Calculations on a Ga atom (with a share of the trapped electrons; neighbours O at 1.87, 1.87 and 1.88 Å; nearest metal In at 2.60 Å; 3.42 Å from the defect) at interstitial H (charge -1; as a hydroxyl; nearest metals Zn at 2.3 Å, In at 2.6 Å, Zn at 2.9 Å, In at 2.9 Å and Ga at 2.9 Å) in low-density a-InGaZnO₄ (ρ = 5.53 g/cm³) with r²SCAN (remark: such values missed their lab check; a learned potential made the glass; metals trap two of the electrons, and in HSE06 such forms are almost never as stable as charge +1; the sign means little, as η is near 1) yield a ⁷¹Ga NMR quadrupolar coupling parameter C_Q of -14.7 MHz and an asymmetry parameter of the nuclear quadrupole interaction of 0.92.